Task: estimate the rev-vdW-DF2//r2SCAN+rVV10 result for the reaction Hf(OtBu)4 → Hf(OtBu)3* + OtBu* (Hf(OtBu)4 = tetrakis(tert-butoxo)hafnium) at a full inhibitor layer of aniline (bound by aniline → C6H6N* + ½ H2; 1.9 per nm²) on pristine Ru(0001) (lateral cell area: 1.57 nm²) (remark: not checked against measurements).
Answer: ETS − E(separated reactants) -0.15 eV, activation barrier relative to the adsorbed state 0.77 eV, TS energy on the inhibited surface relative to that on the uninhibited surface, each at its best site 1.51 eV and E(adsorbed products) − E(separated reactants) -0.53 eV

Task: estimate the HSE06-D3(BJ)//r2SCAN+rVV10 result for the reaction [C4H10O2Si]H* + HfCl4 → [C4H10O2Si]HfCl3* + HCl at a full inhibitor layer of butyltrihydroxysilane (bound by Si(nBu)(OH)3 + H* → SiC4H11O2* + H2O; 2.8 per nm²), less one molecule per cell, on amorphous SiO2 with 4.1 OH per nm² (1.45 nm² cell) (remark: not checked against measurements; one patch of a glass that a learned potential made; the slab has a lower form).
Answer: ETS − E(separated reactants) -0.93 eV, activation barrier relative to the adsorbed state 0.82 eV, E(adsorbed products) − E(separated reactants) -1.03 eV and energy of the separated products relative to the separated reactants -0.73 eV